DFT results

We ran hybrid DFT (HSE06) on a Ca–Cd defect pair (Ca_Ga–Cd_Ga) in gallium nitride (charge -1, spin 1/2, about Cs symmetry, nucleus: Ga with 4 N at 1.90 to 1.96 Å, 3.55 Å from the atom with the most spin, mean of 2 alike) (remark: the isotropic part lacks core polarization) and found that its ⁶⁹Ga principal hyperfine coupling constant (smallest in magnitude) is -8.23 MHz, its intermediate-magnitude principal value of the ⁶⁹Ga hyperfine tensor is -9.23 MHz and its largest-magnitude principal value of the ⁶⁹Ga hyperfine tensor is -9.40 MHz.

We ran hybrid DFT (HSE06) on Mo on Ga's site in β-Ga2O3 (C2/m) (charge +1, spin 1, on the Ga site with 6 O at a mean 2.00 Å, about C1 symmetry, nucleus: Ga with 4 O at 1.82 to 1.87 Å, 3.4 Å from the atom with the most spin) (remark: the isotropic part lacks core polarization) and found that its ⁶⁹Ga principal hyperfine coupling constant (smallest in magnitude) is 23.7 MHz, its intermediate-magnitude principal value of the ⁶⁹Ga hyperfine tensor is 23.9 MHz and its largest-magnitude principal value of the ⁶⁹Ga hyperfine tensor is 28.6 MHz.